DFT results

1. GaAlAsSb (R3m), neutral Ga-on-Sb antisite, 28-atom cell: PBE (remark: doubtful) net spin magnetization integrated over the cell 0.118 Bohr magnetons, largest on-site spin moment 0.016 Bohr magnetons
2. Al3GaP4 (P-43m), neutral P vacancy defect, simulation box of 32 atoms: r²SCAN net spin magnetization integrated over the cell 0.998 Bohr magnetons, largest on-site spin moment 0.175 Bohr magnetons
3. Ga2AlInO6 (R3), neutral Al vacancy, 40-atom cell: PBEsol net spin magnetization integrated over the cell 3 Bohr magnetons, largest on-site spin moment 0.285 Bohr magnetons
4. Ga3AlAs4 (P3m1), neutral Ga vacancy defect (site 1 of 3), simulation box of 32 atoms: optB88-vdW (remark: doubtful) net spin magnetization integrated over the cell 0.026 Bohr magnetons, largest on-site spin moment 0.010 Bohr magnetons
5. NaLiNb2O6 (R3), Cl substituting for O (site 1 of 2), substitution level 1/24: r²SCAN net spin magnetization integrated over the cell 1 Bohr magnetons, largest on-site spin moment 0.212 Bohr magnetons
6. Al4Se3S (P3m1), neutral Al vacancy defect (site 2 of 4), simulation box of 32 atoms: r2SCAN+D3(BJ) (remark: doubtful: the moment doesn't fit the electron count, so bands are partly filled on this k-mesh) net spin magnetization integrated over the cell 0.556 Bohr magnetons, largest on-site spin moment 0.033 Bohr magnetons
7. Pb2ZnO3 (P4mm), In substituting for Pb (site 3 of 4), with 25% indium: SCAN net spin magnetization integrated over the cell 0.972 Bohr magnetons, largest on-site spin moment 0.265 Bohr magnetons
8. Al2TeSe (P6_3mc), Sb substituting for Se, substitution level 1/8: r²SCAN net spin magnetization integrated over the cell 1 Bohr magnetons, largest on-site spin moment 0.174 Bohr magnetons
9. rock-salt magnesium selenide, neutral Mg interstitial, simulation box of 32 atoms: PBEsol (remark: doubtful: the moment doesn't fit the electron count, so bands are partly filled on this k-mesh) net spin magnetization integrated over the cell 0.961 Bohr magnetons, largest on-site spin moment 0.023 Bohr magnetons
10. In2Ga2SSe3 (P3m1), Cd substituting for Ga (next to 1 Ga and 3 Se), with 12.5% cadmium: PBE+D3(BJ) (remark: doubtful) net spin magnetization integrated over the cell 0.215 Bohr magnetons, largest on-site spin moment 0.019 Bohr magnetons
11. In2GaB3N3P3 (P31m), neutral P interstitial, simulation box of 36 atoms: vdW-DF-C09 (remark: doubtful) net spin magnetization integrated over the cell 0.383 Bohr magnetons, largest on-site spin moment 0.143 Bohr magnetons
12. cubic dimagnesium silicide, neutral Si on the Mg site, simulation box of 24 atoms: TASK (remark: doubtful) net spin magnetization integrated over the cell 0.219 Bohr magnetons, largest on-site spin moment 0.033 Bohr magnetons
13. lead zirconate titanate 50/50 (Pmm2), Bi substituting for Pb, substitution level 1/6: PBE (remark: doubtful) net spin magnetization integrated over the cell 0.917 Bohr magnetons, largest on-site spin moment 0.251 Bohr magnetons
14. NaCuO (I4/mmm), neutral Cu vacancy defect, simulation box of 36 atoms: PBEsol+U+D3 net spin magnetization integrated over the cell 1 Bohr magnetons, largest on-site spin moment 0.203 Bohr magnetons
15. GaAl2BAs4 (Pm), Si substituting for B, substitution level 1/4: rSCAN (remark: doubtful: the moment doesn't fit the electron count, so bands are partly filled on this k-mesh) net spin magnetization integrated over the cell 0.731 Bohr magnetons, largest on-site spin moment 0.096 Bohr magnetons
16. Sc4MgZnS8 (F-43m), neutral S vacancy (next to 1 Mg and 3 Sc), 28-atom cell: LDA (remark: doubtful) net spin magnetization integrated over the cell 0.103 Bohr magnetons, largest on-site spin moment 0.035 Bohr magnetons
17. In2Ga3AlN6 (P3m1), Pb substituting for In (site 2 of 2), 1 in 8: PBE (remark: doubtful) net spin magnetization integrated over the cell 0.125 Bohr magnetons, largest on-site spin moment 0.045 Bohr magnetons
18. GeSi3 (P3m1), neutral Ge vacancy defect (site 1 of 3), simulation box of 48 atoms: PBE net spin magnetization integrated over the cell 0.010 Bohr magnetons, largest on-site spin moment 0.006 Bohr magnetons
19. MgCdSSe (Pmm2), P substituting for Se, substitution level 1/8: PBEsol net spin magnetization integrated over the cell 1 Bohr magnetons, largest on-site spin moment 0.274 Bohr magnetons
20. GaAlN2 (P3m1), Cd substituting for Ga, substitution level 1/9: PBEsol (remark: doubtful: the moment doesn't fit the electron count, so bands are partly filled on this k-mesh) net spin magnetization integrated over the cell 0.863 Bohr magnetons, largest on-site spin moment 0.068 Bohr magnetons
21. barium boride (R-3m), neutral B vacancy defect, (111)-oriented, in-plane biaxial strain of +3%, supercell size 28 atoms: LAK (remark: doubtful) net spin magnetization integrated over the cell 0.225 Bohr magnetons, largest on-site spin moment 0.215 Bohr magnetons
22. 2H-molybdenum(IV) selenide, neutral H interstitial, simulation box of 24 atoms: r2SCAN+rVV10 (remark: doubtful) net spin magnetization integrated over the cell 0.312 Bohr magnetons, largest on-site spin moment 0.079 Bohr magnetons
23. GeSiCSn (P3m1), neutral Si vacancy defect (next to 1 C), simulation box of 32 atoms: PBEsol (remark: doubtful: the moment doesn't fit the electron count, so bands are partly filled on this k-mesh) net spin magnetization integrated over the cell 0.559 Bohr magnetons, largest on-site spin moment 0.155 Bohr magnetons
24. Li2CaGeSO3 (Cm), Sb substituting for Ge, 1 in 4: PBE+D3(BJ) net spin magnetization integrated over the cell 1 Bohr magnetons, largest on-site spin moment 0.356 Bohr magnetons
25. bct carbon (I4/mmm), neutral vacancy, simulation box of 32 atoms: PBE (remark: doubtful) net spin magnetization integrated over the cell 2 Bohr magnetons
26. Na2S (Pnma), neutral Na vacancy (3-fold site), 24-atom cell: PBEsol net spin magnetization integrated over the cell 0.926 Bohr magnetons, largest on-site spin moment 0.094 Bohr magnetons
27. 1T-HfSe2 (P-3m1), Ta substituting for Hf, 1 in 9: PBEsol (remark: doubtful) net spin magnetization integrated over the cell 0.000 Bohr magnetons, largest on-site spin moment 0.000 Bohr magnetons
28. Bi2CoAlO6 (Pmm2), neutral O vacancy defect (next to 1 Al), simulation box of 30 atoms: rev-vdW-DF2 (remark: not the ground state) net spin magnetization integrated over the cell 10 Bohr magnetons, largest on-site spin moment 2.670 Bohr magnetons
29. W4Se7Te (P3m1), neutral W vacancy defect (site 3 of 4), simulation box of 36 atoms: rev-vdW-DF2 (remark: doubtful) net spin magnetization integrated over the cell 0.215 Bohr magnetons, largest on-site spin moment 0.047 Bohr magnetons
30. SnSi7C8 (R3m), N substituting for C (site 7 of 8), with 12.5% nitrogen: PBE (remark: doubtful) net spin magnetization integrated over the cell 0.344 Bohr magnetons, largest on-site spin moment 0.087 Bohr magnetons
31. Cu2GaAlO4 (C2/m), Cd substituting for Al, 1-in-4 doping, with +2.4% equibiaxial strain parallel to (10-10): r²SCAN net spin magnetization integrated over the cell 1 Bohr magnetons, largest on-site spin moment 0.106 Bohr magnetons
32. aluminum(III) oxide (R-3), Ce substituting for Al (site 2 of 3), substitution level 1/16: PBE net spin magnetization integrated over the cell 0.998 Bohr magnetons, largest on-site spin moment 0.966 Bohr magnetons